Q: What does DFT-r2SCAN give for ZrPtO₄ [I4₁md, No. 109] (on the lattice of TiPtO4)?
A: The lowest zone-center optical phonon frequency (negative if imaginary) is -150.1 cm⁻¹.

Q: What does DFT-PBEsol give for AgSeO₃ [P2₁/m, No. 11] (+4.5% biaxial strain in the (001) plane, other dimensions held)?
A: The lowest zone-center optical phonon frequency (negative if imaginary) is -234.9 cm⁻¹.

Task: estimate the r²SCAN+D3(BJ) result for SnSSe [P-3m1, No. 164].
Answer: lowest zone-center optical phonon frequency (negative if imaginary) 24.46 cm⁻¹

Q: What does DFT-PBEsol give for Ba₃V₂O₈ [R-3m, No. 166] (at 8 GPa)?
A: The lowest zone-center optical phonon frequency (negative if imaginary) is 45.30 cm⁻¹, the average high-frequency dielectric constant is 4.256, the long-wavelength index of refraction (isotropic average) is 2.063 and the double refraction (ne − no) is 0.014.

Q: What does DFT-r2SCAN give for Pb₆CdSTe₆ [R3m, No. 160] (+1.5% biaxial strain in the (0001) plane, other dimensions held)?
A: The lowest zone-center optical phonon frequency (negative if imaginary) is -34.61 cm⁻¹.

Q: What does DFT-HSE06 give for Au₄O₃ [I4₁/amd, No. 141]?
A: The lowest zone-center optical phonon frequency (negative if imaginary) is -532.6 cm⁻¹.

Q: What does EAM (force field) give for CoPt₃Ni₄ [P4/mmm, No. 123]?
A: The lowest zone-center optical phonon frequency (negative if imaginary) is 52.09 cm⁻¹.

Q: What does DFT-PBEsol give for PdZnF₄ [I-4, No. 82]?
A: The lowest zone-center optical phonon frequency (negative if imaginary) is 107.5 cm⁻¹.

Q: What does PBEsol+D4 give for MgSe [P4₂/mnm, No. 136] (+1.6% biaxial strain in the (100) plane)?
A: The lowest zone-center optical phonon frequency (negative if imaginary) is 34.56 cm⁻¹, the average high-frequency dielectric constant is 4.745 and the long-wavelength index of refraction (isotropic average) is 2.178.
Experiment gives unstrained MgSe (rock salt, Fm-3m) a refractive index of 2.44 (at 589 nm). Experiment gives unstrained MgSe (rock-salt, Fm-3m) an electronic permittivity of 5.95.

Q: What does DFT-r2SCAN give for IrRhPt₁₀ [C2/m, No. 12] (+4.5% biaxial strain in the (001) plane, other dimensions held)?
A: The lowest zone-center optical phonon frequency (negative if imaginary) is 61.18 cm⁻¹.

Q: What does DFT-HSE06 give for NiPt₃ [Pm-3m, No. 221] (on the lattice of TaPt3) (remark: doubtful)?
A: The lowest zone-center optical phonon frequency (negative if imaginary) is 96.76 cm⁻¹.

Q: What does DFT-PBEsol give for BeZn₃S₄ [R3m, No. 160]?
A: The lowest zone-center optical phonon frequency (negative if imaginary) is 59.13 cm⁻¹, the average high-frequency dielectric constant is 5.894, the long-wavelength index of refraction (isotropic average) is 2.428 and the double refraction (ne − no) is 0.018.

Task: estimate the DFT-PBEsol result for W₃Ru [Immm, No. 71].
Answer: lowest zone-center optical phonon frequency (negative if imaginary) 95.61 cm⁻¹

Task: estimate the DFT-r2SCAN result for CaCdSi [P6₃/mmc, No. 194].
Answer: lowest zone-center optical phonon frequency (negative if imaginary) -74.64 cm⁻¹

Task: estimate the PET-OMat-S (machine-learned potential) result for InGa₃BAs₅ [R3m, No. 160].
Answer: lowest zone-center optical phonon frequency (negative if imaginary) 34.71 cm⁻¹

Task: estimate the SevenNet-0 (machine-learned potential) result for Ba₂CuAuO₄ [P4/mmm, No. 123] (-3% biaxial strain in the (100) plane, other dimensions held).
Answer: lowest zone-center optical phonon frequency (negative if imaginary) 56.25 cm⁻¹

Task: estimate the DFT-PBEsol result for PdAuZn [I4mm, No. 107] (+2.25% biaxial strain in the (001) plane, other dimensions held).
Answer: lowest zone-center optical phonon frequency (negative if imaginary) 86.88 cm⁻¹

Q: What does DFT-PBEsol give for InAl3As4 [Pmm2] (on the lattice of InAl3P4)?
A: The lowest zone-center optical phonon frequency (negative if imaginary) is 40.87 cm⁻¹.

Q: What does DFT-PBEsol give for Sc₂InYN₄ [R-3m, No. 166]?
A: The lowest zone-center optical phonon frequency (negative if imaginary) is 96.29 cm⁻¹, the average high-frequency dielectric constant is 10.19 and the long-wavelength index of refraction (isotropic average) is 3.192.

Q: What does MACE-MPA-0 (machine-learned potential) give for NiCu₂Al₄ [I4/mmm, No. 139]?
A: The lowest zone-center optical phonon frequency (negative if imaginary) is 47.15 cm⁻¹.

Q: What does DFT-r2SCAN give for FrAu₂CuSe₂ [C2/m, No. 12] (-2% uniaxial strain along [010])?
A: The lowest zone-center optical phonon frequency (negative if imaginary) is 35.22 cm⁻¹, the average high-frequency dielectric constant is 5.341 and the long-wavelength index of refraction (isotropic average) is 2.311.

Task: estimate the MACE-MPA-0 (machine-learned potential) result for TaNbMo₈ [Cmmm, No. 65].
Answer: lowest zone-center optical phonon frequency (negative if imaginary) 110.2 cm⁻¹

Q: What does DFT-r2SCAN give for InGa₄PAs₄ [R3m, No. 160] (at 1 GPa)?
A: The lowest zone-center optical phonon frequency (negative if imaginary) is 39.27 cm⁻¹.

Task: estimate the DFT-r2SCAN result for AlPO4 [P21] (+2.4% biaxial strain in the (001) plane).
Answer: lowest zone-center optical phonon frequency (negative if imaginary) 14.22 cm⁻¹

Q: What does DFT-PBEsol give for In₂Ga₃P₂As₃ [Imm2, No. 44] (-2% biaxial strain in the (001) plane)?
A: The lowest zone-center optical phonon frequency (negative if imaginary) is 46.26 cm⁻¹.

Task: estimate the PET-MAD-S 1.6 (machine-learned potential) result for Ge5HfN8 [R-3m].
Answer: lowest zone-center optical phonon frequency (negative if imaginary) 98.05 cm⁻¹, mean κ_lat (T = 300 K) 12.15 W/m-K, 300 K lattice thermal conductivity (LTC) transverse to the c axis 9.925 W/m-K, κL,c(300 K) 16.59 W/m-K and average κL at room temperature (isotopically pure) 12.49 W/m-K

Task: estimate the DFT-PBEsol result for Ag₂ZnSiSSe₃ [Cm, No. 8] (-2.4% biaxial strain in the (100) plane).
Answer: lowest zone-center optical phonon frequency (negative if imaginary) 33.04 cm⁻¹

Q: What does DFT-PBEsol give for Zn3Al [Pm-3m]?
A: The lowest zone-center optical phonon frequency (negative if imaginary) is 108.5 cm⁻¹, the electron-phonon coupling constant λ is 0.493 and the 300 K electron mean free path is 14.36 nm.

Task: estimate the DFT-r2SCAN result for Al4GaN5 [Immm].
Answer: lowest zone-center optical phonon frequency (negative if imaginary) 172.4 cm⁻¹, average high-frequency dielectric constant 5.150 and long-wavelength index of refraction (isotropic average) 2.269

Q: What does DFT-r2SCAN give for In₃Al₂P₄Sb [R3m, No. 160]?
A: The lowest zone-center optical phonon frequency (negative if imaginary) is 32.48 cm⁻¹.

Q: What does DFT-r2SCAN give for NaHO [Cmc2₁, No. 36]?
A: The lowest zone-center optical phonon frequency (negative if imaginary) is 98.62 cm⁻¹, the average high-frequency dielectric constant is 2.291 and the long-wavelength index of refraction (isotropic average) is 1.514.
In the lab, NaHO (orthorhombic, Cmcm) shows a refractive index of 1.47 (at 589 nm, middle principal value).

Task: estimate the PET-OMat-S (machine-learned potential) result for Ag₂InGaSeTe₃ [P1, No. 1] (at 6 GPa).
Answer: lowest zone-center optical phonon frequency (negative if imaginary) 16.04 cm⁻¹